First-principles data

crystal & symmetry & system & functional & remark & result & experiment \\
\hline
rhombohedral Ta-Co compound TaCo$_{3}$(0001) surface & R-3m & 16.4 Å film & PET-OMat-S (machine-learned potential) & - & surface energy γ 2.4 J/m2 & - \\
Mo$_{3}$S$_{4}$Te$_{2}$ & - & neutral S-site vacancy (site 1 of 4) in a sheet, 27-atom cell & HSE06 & doubtful & E$_{vac}$ − E$_{CBM}$ 3.5 eV & - \\
VCoNiSi6 & I4mm & - & PBE & - & theoretical band gap 0.0 eV & - \\
Mg2ZnSi2 & P2/c & (001) surface, 6.7 Å film & PBE & doubtful & density of states within about 0.2 eV of the Fermi energy 0.244 states/eV per atom & - \\
L12 TiZn3 & Pm-3m & (111) surface, 8.9 Å film & revPBE & - & density of states within about 0.2 eV of the Fermi energy 0.905 states/eV per atom & - \\
monoclinic Pd-Cd-Hg-Al compound Pd$_{2}$CdHg$_{3}$Al$_{2}$ & Pm & - & PBE & doubtful: it includes the strain energy of another functional's geometry & formation energy -0.2 eV per atom & - \\
3C-silicon carbide & F-43m & - & rSCAN & doubtful: it includes the strain energy of another functional's geometry & formation energy -0.4 eV per atom & formation enthalpy = -65.3 kJ/mol (β, cubic, 298 K) \\
monoclinic ordered Na$_{0.5}$Li$_{0.5}$S & C2/m & - & PBEsol & - & electron effective mass m* 0.54 m₀ & - \\
NaAg2Al3O6 & C2/m & - & r2SCAN+D4 & - & highest phonon frequency at q = 0 for the cell used in the calculation 638.7 cm^-1 & - \\
rhombohedral indium gallium sulfide (InGaS$_{3}$) & R3c & neutral S self-interstitial, 30-atom cell & LDA & - & theoretical ε(lowest unoccupied) − ε(highest occupied) 0.034 eV & - \\
hexagonal Mg-In compound Mg$_{5}$In & P-62m & neutral Mg-site vacancy (next to 3 In and 9 Mg), 36-atom cell & PBE & - & density of states within about 0.4 eV of the Fermi energy 0.335 states/eV per atom & - \\
SrZn2Sb2 & P-3m1 & (11-20) surface, 6.8 Å film & PBE & - & surface energy γ 0.4 J/m2 & - \\